DFT results

| compound | space group | case | experiment | theory | remark | electron affinity χ [eV] |
|---|---|---|---|---|---|---|
| cesium rubidium bismuth fluoride (Cs₂RbBiF₆) | Fm-3m | (110)-oriented surface, 2 F termination above Cs₂RbBiF₂, from the bulk band edges | - | r2SCAN meta-GGA | - | 0.42 |
| Cd4TeSe3 | P-43m | (110) surface, ending in Cd2TeSe over Cd2Se2, from the bulk band edges | - | r2SCAN+rVV10 | - | 4.94 |
| calcium ruthenium oxide (Ca₆RuO₈) | Fm-3m | (210)-oriented surface, O termination above Ca₂RuO₂, from the bulk band edges | - | r2SCAN meta-GGA | - | 2.59 |
| Mn2SnS4 | Cmmm | (010) surface, ending in half a plane of SnS2 over Mn2S2, from the bulk band edges | - | r2SCAN meta-GGA | - | 4.98 |
| ordered Mg₀.₁₂₅Zn₀.₈₇₅O (10-10) surface | P3m1 | Zn₂O₂ termination above MgZnO₂, from the bulk band edges | - | r2SCAN meta-GGA | - | 4.78 |
| beta-Rb₂C₂O₄ (111) surface | - | O termination above Rb, from the bulk band edges | - | HSE06 hybrid DFT | - | 1.43 |
| beta-Y₂Si₂O₇ (010) surface | C2/m | Y termination above 2 O, from the bulk band edges | - | r2SCAN meta-GGA | - | 0.07 |
| quartz (SiO₂) | P3₂21 | (01-11)-oriented surface, O termination above Si, from the bulk band edges | SiO2 (amorphous): electron affinity = 0.9 eV (300 K, approximate) | r2SCAN meta-GGA | - | 1.75 |
| α-CaAlF₅ (110) surface | - | F termination above F and F, from the bulk band edges | - | r2SCAN meta-GGA | - | 4.55 |
| beta-CrAsO₄ (010) surface | - | half a plane of Cr termination above O, from the bulk band edges | - | HSE06 hybrid DFT | - | 2.99 |
| clinosafflorite (CoAs₂) | - | (010)-oriented surface, As termination above Co, from the bulk band edges | - | r2SCAN meta-GGA | - | 4.95 |
| CsLa(SO₄)₂ (10-1) surface | P2₁/c | half a plane of O termination above half a plane of O, half a plane of O, S, half a plane of O, CsLaO, S, O, O, O, O, O, O, S, CsLaO and 2 O, from the bulk band edges | - | r2SCAN meta-GGA | - | 2.41 |
| strontium iridium oxide (Sr₃IrO₆) | P2₁/c | (010)-oriented surface, O termination above O and SrO, from the bulk band edges | - | HSE06 hybrid DFT | - | 4.26 |
| K9Fe2S7 | P213 | (100) surface, ending in K over KS, from the bulk band edges | - | HSE06 hybrid DFT | - | 0.91 |
| hafnium ruthenium antimonide (Hf₂Ru₃Sb₂) | R3m | (01-12)-oriented surface, half a plane of Ru termination above 2 Sb, from the bulk band edges | - | HSE06 hybrid DFT | - | 3.43 |
| GaS2 | P-1 | (010) surface, ending in S over S and 2 Ga, from the bulk band edges | - | HSE06 hybrid DFT | - | 3.66 |
| MnSiO₃ (010) surface | Pbcn | MnO₂ termination above Mn, from the bulk band edges | - | r2SCAN+U | - | 2.84 |
| Ba₂Mg₁₂Sn₇ intermetallic | P-3 | (11-20)-oriented surface, half a plane of Ba₂Sn termination above Mg, from the bulk band edges | - | r2SCAN meta-GGA | - | 2.92 |
| half-Heusler TaRuSb (110) surface | - | TaRuSb termination above TaRuSb, from the bulk band edges | - | r2SCAN meta-GGA | - | 3.63 |
| indium sulfide (In₂S₃) | Cc | (010)-oriented surface, InS₂ termination above InS, from the bulk band edges | - | HSE06 hybrid DFT | - | 4.27 |
| gadolinium zinc oxide (Gd₂ZnO₄) | C2/m | (100)-oriented surface, O termination above O and Gd, from the bulk band edges | - | HSE06 hybrid DFT | - | 2.45 |
| Cr₂SnTeO₈ (112) surface | Cmmm | 4 O termination above Cr₂SnTe, from the bulk band edges | - | HSE06 hybrid DFT | - | 4.99 |
| NaSr₃SbO₆ (01-12) surface | R-3c | half a plane of NaSr termination above O, from the bulk band edges | - | HSE06 hybrid DFT | - | -0.87 |
| SmBS₃ (100) surface | Pna2₁ | half a plane of S termination above Sm, B, S, S, S, S, B, Sm and 2 S, from the bulk band edges | - | r2SCAN meta-GGA | 4f levels left out | 3.49 |
| La4N2S3 | Pnnm | (100) surface, ending in half a plane of S over N, from the bulk band edges | - | HSE06 hybrid DFT | - | 3.12 |
| calcium zinc fluoride (CaZn₂F₆) | P-31m | (11-20)-oriented surface, 2 F termination above F, from the bulk band edges | - | r2SCAN meta-GGA | - | 3.20 |
| scheelite-type CaWO₄ (101) surface | - | O termination above O, W and O, from the bulk band edges | - | HSE06 hybrid DFT | - | 4.72 |
| ScPS₄ (011) surface | P-1 | S termination above S, P and Sc, from the bulk band edges | - | r2SCAN+rVV10 | - | 4.79 |
| MgZnSi2As4 | I-4 | (001) surface, ending in half a plane of As over ZnSi, from the bulk band edges | - | r2SCAN meta-GGA | - | 4.07 |
| α-Zr₂O(PO₄)₂ (20-1) surface | - | O termination above O and P, from the bulk band edges | - | HSE06 hybrid DFT | - | 2.98 |
| Ba₂As₂S₅ (210) surface | Pca2₁ | half a plane of As₂S₁₀ termination above AsS, from the bulk band edges | - | HSE06 hybrid DFT | - | 3.38 |
| gamma-BaP₂O₆ (10-1) surface | - | 2 O termination above O, from the bulk band edges | - | HSE06 hybrid DFT | - | 0.99 |